DFT results

rhombohedral CoZrF6 in R-3 / HSE / maximum absolute local magnetic moment on Co (atomic-sphere integration): 2.67 Bohr magnetons
NaLi2US4 in I-4m2 / r²SCAN / magnetic moment per atom: 0.00 μ_B/atom
PtGaTaO$_{6}$ in P4$_{2}$nm, no. 102 / r²SCAN / K/G: 2.41 / longitudinal sound velocity v$_{L}$: 6.40 km/s / transverse acoustic velocity: 3.31 km/s / average acoustic velocity: 3.70 km/s / θ$_{D}$: 498 K / glass limit of κ$_{lat}$: 1.5 W m-1 K-1
Sn$_{2}$Nb$_{2}$O$_{7}$ in Fd-3m, no. 227 / r²SCAN / E(VB) − E(VB−1): 0.00 eV